DFT results

crystal  symmetry  system  method  remark  result
TiSe2  -  sheet  r2SCAN meta-GGA  -  density of states within about 0.2 eV of the Fermi energy 0.247 states/eV per atom
ZrSeTe  -  2D slab, bilayer, 180° twist, Se on top of Te  PBE+D3(BJ)  -  lattice constant a 3.819 Å; average nearest-neighbour interatomic distance 2.752 Å; vertical distance between the top and bottom atoms 10.41 Å; center-to-center interlayer distance 6.992 Å
InGaS2  -  sheet  HSE06@PBE  -  computed minimum direct band gap 2.944 eV
WSSe  -  2D slab, bilayer, 180° twist, Se on top of S  PBE+D3(BJ)  doubtful  electron affinity χ 4.68 eV
Al2PBr  Pmn21  -  revTPSS  -  directional harmonic mean hole mass ⟨1/m<sub>h</sub>*⟩⁻¹ 1.522 m_e
Fe4CoCuNi2  P4/mmm  2 + 2 superlattice  GGA-PBE  -  volume 11.5 Å3/atom
ordered ZnS<sub>0.5</sub>Se<sub>0.5</sub>  P3m1, no. 156  -  DFT-LDA  -  effective mass of electrons 0.14 m_e
SbAsSSeI<sub>2</sub>  P2<sub>1</sub>, no. 4  superlattice with 2/2 periodicity  PBE+D3(BJ)  -  average bond length from Sb to its 3 closest atoms 2.752 Å; average bond length from As to its 3 closest atoms 2.461 Å
Fe<sub>2</sub>PtB<sub>3</sub>  Cmcm, no. 63  -  DFT-LDA  not the ground state; doubtful: the average over energy may be far from the value at the Fermi level itself, and can even change the other way  density of states within about 0.4 eV of the Fermi energy 0.648 states/eV per atom; spin polarization P close to the Fermi level -31.33 %
InBNAs  R3m  -  GGA-PBEsol  -  density of states within about 0.4 eV of the Fermi energy 0.042 states/eV per atom
CsSnClBr<sub>2</sub>  Pmmm, no. 47  -  SevenNet-l3i5 (machine-learned potential)  -  volume 38.5 Å3/atom
ordered Mo<sub>0.5</sub>W<sub>0.5</sub>N  P3m1, no. 156  superlattice with 4/4 periodicity  BLYP  doubtful: it includes the strain energy of another functional's geometry  enthalpy of formation -0.37 eV atom⁻¹
InSe (indium monoselenide)  -  2D slab, two monolayers stacked with a 180° twist, selenium above selenium  PBEsol+D3(BJ)  -  valence band maximum below the vacuum level 5.58 eV
ordered NbSTe<sub>0.5</sub>Se<sub>0.5</sub>  R3m, no. 160  superlattice with 1/1 periodicity  PBE+D3(BJ)  -  volume 20.6 Å3/atom
GdScO3  P3m1  1 + 1 superlattice  RPBE+U  -  directional harmonic mean hole mass ⟨1/m<sub>h</sub>*⟩⁻¹ 0.925 m_e; largest local spin magnetic moment μ<sub>spin</sub> 6.828 μB
ordered In<sub>0.5</sub>Ga<sub>0.5</sub>Sb  P3m1, no. 156  superlattice with 4/4 periodicity  WC  doubtful: it includes the strain energy of another functional's geometry  enthalpy of formation -0.07 eV atom⁻¹
ZrSnSi<sub>4</sub>C<sub>2</sub>Ge<sub>4</sub>  Pmm2, no. 25  superlattice with 1/1 periodicity  GGA-PBE  -  enthalpy of formation 0.25 eV atom⁻¹
VSnS4  P2/m  -  PBE+D3(BJ)  -  average bond length from S to its 3 closest atoms 2.477 Å
CoPdPtNi2  Pm  1 + 1 superlattice  PET-OMat-S (machine-learned potential)  -  volume 12.9 Å3/atom
ordered Rb<sub>0.5</sub>K<sub>0.5</sub>NbO<sub>3</sub>  Pma2, no. 28  superlattice with 2/2 periodicity  GGA-PBE  doubtful  directional harmonic mean hole mass ⟨1/m<sub>h</sub>*⟩⁻¹ 1.665 m_e
MoWO6  P4mm  1 + 1 superlattice  r2SCAN meta-GGA  doubtful  directional harmonic mean hole mass ⟨1/m<sub>h</sub>*⟩⁻¹ 1.596 m_e
MnNiSTe  P3m1, no. 156  -  AM05  -  density of states within about 0.4 eV of the Fermi energy 0.667 states/eV per atom; spin polarization P close to the Fermi level 12.19 %; largest local spin magnetic moment μ<sub>spin</sub> 3.200 μB
ZrGeSi  Fdd2, no. 43  -  GGA-PBE  -  volume 17.4 Å3/atom
SnS<sub>2</sub> (tin disulfide)  -  2D slab, 2L, parallel, top-layer S over bottom-layer Sn  HSE06 hybrid DFT  -  computed band gap 2.18 eV
LaYH<sub>2</sub>O<sub>4</sub>  P-1, no. 2  superlattice with 2/2 periodicity  r2SCAN meta-GGA  -  volume 12.2 Å3/atom
SnCdSe<sub>2</sub>  R-3m, no. 166  -  GGA-PBEsol  -  enthalpy of formation -0.45 eV atom⁻¹
Au<sub>2</sub>Bi<sub>2</sub>PNCl<sub>2</sub>  R3m, no. 160  superlattice with 1/1 periodicity  rSCAN  -  density of states within about 0.4 eV of the Fermi energy 0.336 states/eV per atom
AgPb  P4/mmm  1 + 1 superlattice  DFT-LDA  -  bulk modulus B<sub>0</sub> 84 GPa
GeBiSbTe4  -  sheet, two layers, parallel, Te over Ge  DFT-LDA  doubtful  electron work function 5.41 eV
BaSrF4  P4/mmm  1 + 1 superlattice  PET-MAD-S 1.6+D3(BJ) (machine-learned potential)  -  G<sub>Hill</sub> 32.56 GPa; VRH-averaged elastic modulus E 84.12 GPa
WSeTe  -  sheet, two layers, turned 180°, Se over Te  rev-vdW-DF2  -  lattice constant a 3.415 Å; average nearest-neighbour interatomic distance 2.615 Å; vertical distance between the top and bottom atoms 10.95 Å; center-to-center interlayer distance 7.436 Å
WS<sub>2</sub> (tungsten disulfide)  -  2D slab, bilayer, 180° twist, S on top of W  rev-vdW-DF2  -  valence band maximum below the vacuum level 5.55 eV